First-principles data

reaction [Sc(H2O)7]³⁺ + C2H6O7P2²⁻ ⇌ [Sc(C2H6O7P2)(H2O)5]⁺ + 2 H2O in aqueous solution, ligand, in any protonation state: 1-hydroxyethane-1,1-diphosphonate by ωB97M-V/C-PCM//B3LYP-D4 with no outer waters (remark: the same calculation in ωB97M-V/SMD missed its lab check) → log₁₀ K_bind (25 °C) 35.2
Hf-site La at the (011) head-to-tail 90° domain boundary in ferroelectric Pca21 HfO2, a twin that exchanges b and c, by the operation (a,c,b), charge -1, defect at (0.5, 0.5, 0) of the non-polar parent's cell, one defect per 74 Å² of wall by LDA on r²SCAN+rVV10 geometries (remark: not checked against measurements; the two domains differ here, though by symmetry they shouldn't; the periodic cell distorts the wall's potential step; uncorrected for its images' field, which can attract the wall) → absolute energy difference between the two domains 0.072 eV